DFT results

Crystal; Symmetry; System; Method; Remark; Result; measured
TaRuO4; P21/c; -; MACE-MPA-0 (machine-learned potential); -; volume 11 Å³/atom; -
HfZrTiSiO8; I-4m2; +0.8% biaxial strain in the (001) plane; PBE; -; "lattice constant a 6.798 Å; lattice constant c 6.182 Å; density 5.507 g/cm³; mean distance to the nearest neighbour 1.799 Å; shortest distance from Ti to its first shell of neighbours 1.804 Å; longest distance from Ti to its first shell of neighbours 1.804 Å"; -
trigonal WMoSeTe₃; P3m1, #156; -; rSCAN; -; calculated smallest direct gap 0.727 eV; -
WZ aluminum arsenide; -; (0001) biaxial strain, ε = -3%; LDA; -; strain normal to the (0001) plane 1.576 %; -
trigonal Ga₂NP; P3m1, #156; (0001) biaxial strain, ε = -1.5%; PBE; -; volume 16 Å³/atom; -
tetragonal ditantalum silicide (Ta₂Si); I4/mcm, #140; -; PBEsol; -; "lattice constant a 6.140 Å; lattice constant c 5.041 Å; density 13.63 g/cm³; mean distance to the nearest neighbour 2.587 Å"; a = 6.145, c = 5.029 Å (tetragonal), density = 13.5 g/cm³ (C16, calculated from lattice constants)
orthorhombic CoNiGeSi; Pmm2, #25; (010) biaxial strain, ε = -1.2%; AM05; -; "density of states within about 0.2 eV of the Fermi level 0.503 states/eV per atom; mean Fermi velocity 3.215 10⁵ m/s; energy relative to the unstrained cell 2.512 meV/atom; mean in-plane stress, positive in tension -3.037 GPa"; -
Sr3AlAs3; Cmce; -4.5% uniaxial strain along [100]; r2SCAN; -; "longest distance from Sr to its first shell of neighbours 3.712 Å; mean transverse strain 1.144 %"; -
monoclinic HfZr₃Si₃Ge; Pm, #6; -; PET-OMat-S (machine-learned potential); -; "shear modulus (Hill average) 81.31 GPa; Young's modulus (Hill average) 203.3 GPa"; -
monoclinic AuLiTe₄; P2/c, #13; -; PBEsol0; -; calculated smallest direct gap 1.781 eV; -
HgSnS2; P-6m2; -; B3LYP; -; calculated smallest direct gap 1.095 eV; -
orthorhombic ordered Ta₀.₅Nb₀.₅Sb; Imm2, #44; -; PBE; doubtful: it includes the strain energy of another functional's geometry; energy of formation -0.1 eV/atom; -